At the r2SCAN level, the Al3GaN2P2 (11-20) surface (space group P3m1) (7.0 Å film) shows an electron affinity χ of 3.69 eV.
As measured, bulk InTi2N (Cr2AlC type, P63/mmc) has a band gap of 0 eV (a metal, no gap). According to PBEsol, the InTi2N (11-20) surface (space group R-3m) (4.6 Å film) has a calculated electronic band gap of 0.00 eV.
According to PBEsol, zinc on the nickel site in NiNa2H4 (space group I4/mmm) (1 in 9) has a density of states N(E) averaged over approximately EF ± 0.4 eV of 0.153 states/eV per atom.
At the r2SCAN+rVV10 level, silicon on the nitrogen site in AuLi7N2 (space group Cmmm) (1 in 12) shows a substitutional energy of 2.23 eV.
According to PBEsol, zirconium on the silver site in tetragonal InAgS2 (1 in 10) (remark: doubtful: the moment doesn't fit the electron count, so bands are partly filled on this k-mesh) has a total spin moment per cell of 2.023 μB and a maximum spin magnetic moment on a single atom of 0.677 μB.
According to r2SCAN+D3(BJ), indium on the gallium site (site 4 of 6) in ordered GaP0.5Sb0.5 (space group P1) (1 in 12) has a calculated widest band gap in the vicinity of the Fermi level of 0.319 eV and a calculated HOMO-LUMO gap of 0.319 eV.
According to r2SCAN, Ga3NAsSb (space group Imm2) has a calculated electronic band gap of 0.00 eV.
At the SevenNet-l3i5 (machine-learned potential) level, ZnAg2F5 (space group Cmcm) shows a shear modulus (VRH average) of 7.25 GPa, a polycrystalline Young's modulus (Hill) of 20.50 GPa, a νH of 0.415, an isotropic aggregate VP of 3.231 km/s, an isotropic aggregate VS of 1.233 km/s and a Debye characteristic temperature from elastic data of 163.9 K.